First-principles data

gaseous BiH3, name: bismuth trihydride; ωB97X-D3(BJ); center–ligand internuclear distance R(Bi–H) 1.776 Å; H–Bi–H interatomic angle 91 deg